When ordered Ga2Se0.5Te2.5 (Cm) (at a pressure of 4 GPa) is calculated with r2SCAN+D3(BJ), the density of states within about 0.2 eV of the Fermi energy is 0.222 states/eV per atom.
When Ba4BiSb (I4mm) (-2% biaxial strain in the (001) plane) is calculated with DFT-PBEsol, the mean atomic volume is 40.7 Å³/atom.
We ran PET-OMat-S (machine-learned potential) on HfZrN2 (C2/m) and found that its bulk modulus B is 236 GPa.
When C40 NbSi2 (P6422) is calculated with WC, the density of states within about 0.2 eV of the Fermi energy is 0.378 states/eV per atom.
We ran SCAN on La2YLuO6 (P3m1) and found that its formation enthalpy is -3.80 eV per atom.
We ran rVV10 on MnSb2Se4 (C2/m) (ferromagnetic) and found that its formation enthalpy is -0.27 eV per atom.
We ran DFT-r2SCAN on InAuPdSn (P3m1) and found that its density of states within about 0.2 eV of the Fermi energy is 0.477 states/eV per atom and its average vF is 8.418 10⁵ m/s.
When Ag4SrCS (P-6m2) (at the lattice parameters of Na4SrCS) is calculated with DFT-PBEsol, the average nearest-neighbor distance ⟨dNN⟩ is 2.348 angstrom and the mean first-shell distance ⟨R⟩ for the Ag site is 3.055 angstrom.
When Fe4RhCo3 (P4/mmm) (under biaxial strain of -1.2% in the (001) plane) is calculated with DFT-PBEsol, the mean atomic volume is 11.4 Å³/atom.
When Ba2Cu2VO5 (Cmmm) is calculated with PBE+U, the formation enthalpy is -1.99 eV per atom.
We ran MACE-MPA-0 (machine-learned potential) on TiMo2SnS8 (C2/m) and found that its mean atomic volume is 20.6 Å³/atom.
We ran DFT-PBEsol on RuIrCo (P3m1) and found that its density of states within about 0.4 eV of the Fermi energy is 1.157 states/eV per atom and its largest on-site spin moment is 1.520 μB.